Calculated properties

Q: What does PBEsol give for H diffusion along the coincidence interface of Ru(0001) with β-Si3N4(0001) (domain-matched at 25:3 surface unit cells, 30° twist, Si3N4 carrying strains of 2.6% and 2.6%) (remark: the same calculation in r2SCAN missed its lab check; an idealized interface)?
A: The relative energy of substitutional H, referenced to the most stable H state there is 1.37 eV and the interstitial hydrogen energy relative to the most stable hydrogen state there is 0.00 eV.

Task: estimate the r2SCAN+rVV10 result for hydrogen diffusion in the Mo lattice (remark: the same calculation in r2SCAN missed its lab check).
Answer: relative energy of substitutional H, referenced to the most stable H state there 2.14 eV and interstitial hydrogen energy relative to the most stable hydrogen state there 0.00 eV